| compound | symmetry | case | method | remark | electron effective mass [m_e] |
|---|---|---|---|---|---|
| Ag6AsPS6 | No. 146 | - | r²SCAN | - | 0.47 |
| ordered Sn0.5Ge0.5Se | - | sheet, biaxial in-plane strain ε = +1.2% | GGA-PBEsol | doubtful: the k-points may have missed a band edge, or a crossing of bands | 0.50 |
| Ba2HfPbO6 | P4/mmm | +2.4% uniaxial strain along [001] | r2SCAN+SOC | - | 0.20 |
| BiCaScSe2Te2 | No. 10 | using the CaYScTe2Se2 cell parameters | GGA-PBEsol | doubtful | 0.41 |
| rock-salt BrNa | No. 225 | - | RPBE | - | 0.35 |
| ordered Mg0.25Cd0.75S | No. 6 | - | vdW-DF-C09 | - | 0.16 |
| InO3Y | No. 161 | - | LDA | - | 0.38 |
| Al7P4As3 | Cm | - | GGA-PBE | doubtful | 0.32 |
| GeO8Zr3 | No. 47 | ε = +3% along [010], all other strain components zero | LAK | - | 0.36 |
| Hf2KO6Y | No. 123 | - | r²SCAN | - | 0.53 |
| Sn3SiO8 | P2/m | on the lattice of Sn3GeO8 | GGA-PBE | - | 0.18 |
| BiLi2NbO6 | No. 146 | - | GGA-PBE | - | 0.67 |
| Mg5O6Zn | No. 12 | -1.2% (001) biaxial strain | PBE+D3 | - | 0.33 |
| ordered Mg0.2Cd0.4Zn0.4Te | No. 44 | +1% (001) biaxial strain | LDA | - | 0.08 |
| HfPtS4 | No. 10 | - | PBE+D3(BJ) | - | 0.44 |
| OSn | - | sheet | r²SCAN | - | 0.55 |
| ordered Ga0.5Al0.5P | No. 160 | +3.6% [0001]/[1-100] shear strain | GGA-PBE | - | 0.28 |
| LiAlF4 | Cmmm | - | PBE+D4 | - | 0.62 |
| ordered Zn2Sn0.5Si0.5O4 | No. 216 | +1.2% [110]/[001] shear strain | GGA-PBEsol | doubtful: the differences between the cells may be largely numerical noise or rounding | 0.24 |
| CdMg2Se6Zn3 | No. 156 | -0.5% (11-20) biaxial strain | GGA-PBEsol | - | 0.12 |
| LaSe3Y | No. 156 | - | GGA-PBEsol | - | 0.52 |
| AlBiO6Sc2 | No. 146 | - | GGA-PBEsol | - | 0.88 |
| Al2As2InSb | No. 44 | under uniaxial strain of -3% in the [001] direction | GGA-PBEsol | - | 0.06 |
| Al3B5N8 | No. 8 | under uniaxial strain of +2% in the [100] direction | r²SCAN | - | 0.40 |
| SSeSi | No. 156 | - | LDA | - | 0.31 |
| ordered BaZr0.5Ti0.5O3 | No. 123 | - | r²SCAN | - | 0.67 |
| ordered Cd0.5Zn0.5Ge2O5 | No. 38 | - | r²SCAN | - | 0.24 |
| Bi2HfO6Pb | No. 146 | using the PbBi2TiO6 cell parameters | PW91 | doubtful | 0.96 |
| Bi2Ge2Te5 | No. 160 | (0001) in-plane biaxial strain of +2.25%, no out-of-plane cell relaxation | rev-vdW-DF2 | doubtful: the gap is so narrow that the bands may be inverted | 1.19 |
| BaLi2O7Ta2 | No. 139 | under uniaxial strain of -1.5% in the [110] direction | SCAN | - | 0.44 |
| ordered TlGaSe0.5Te1.5 | No. 42 | - | GGA-PBE | - | 0.48 |
| CdI8Na6 | No. 225 | - | GGA-PBEsol | - | 0.41 |